Cu3Au-type InPt3, Ca_In defect, 1/8 substitution
functional: MACE-MPA-0 (machine-learned potential)
substitutional energy: -0.70 eV

lithium niobate-type TiMgO3, Ta_Ti defect, 1/8 substitution
functional: BLYP
remark: doubtful: it includes the strain energy of another functional's geometry
substitutional energy: 1.44 eV

beta-B3Si, Pt_B defect (site 2 of 4), 1/24 substitution
functional: HSE06
remark: doubtful: it includes the strain energy of another functional's geometry
substitutional energy: 4.09 eV

B5N4P in No. 82, S_N defect, 1/16 substitution
functional: AM05
remark: doubtful: it includes the strain energy of another functional's geometry
substitutional energy: 5.05 eV

A15 Mo3Si in Pm-3n, Au substituting for Si, 1 in 8
functional: r2SCAN
substitutional energy: 1.90 eV

monoclinic WZnO4, Bi_W defect, 1/8 substitution
functional: BEEF-vdW
remark: doubtful: it includes the strain energy of another functional's geometry
substitutional energy: 7.47 eV

Chevrel-phase Mo3S4, C_S defect (4-fold site), 1/16 substitution
functional: PBEsol
substitutional energy: 3.27 eV

WAs2 in No. 12, Te_As defect (6-fold site), 1/24 substitution
functional: OFR2
remark: doubtful: it includes the strain energy of another functional's geometry
substitutional energy: 1.36 eV

GaPdY2 in No. 225, Hf_Y defect, 1/16 substitution
functional: r2SCAN+SOC
substitutional energy: 0.46 eV

NaCl-type BaPo, Cs_Ba defect, 1/16 substitution
functional: mBEEF
remark: doubtful: it includes the strain energy of another functional's geometry
substitutional energy: 2.88 eV

TaO in Pm-3m, Mo substituting for Ta, 1 in 12
functional: HSE06
substitutional energy: 1.12 eV

TiTaMoRu in F-43m, W substituting for Mo, 1 in 8
functional: PBEsol
substitutional energy: 0.37 eV

V2Mo2S7Se in No. 1, Sb_S defect (site 1 of 7), 1/14 substitution
functional: HSE06+D3(BJ)
substitutional energy: 1.94 eV

Ga4ZnPt3Y2 in No. 21, Ni_Pt defect (4-fold site), 1/9 substitution
functional: optB88-vdW
remark: doubtful: it includes the strain energy of another functional's geometry
substitutional energy: 0.92 eV

Ni2PdFeN in No. 123, Al_Fe defect, 1/6 substitution
functional: r2SCAN
substitutional energy: -1.20 eV

beta1-Cu3Al in Fm-3m, Co substituting for Al, 1 in 8
functional: r2SCAN
remark: doubtful
substitutional energy: 1.28 eV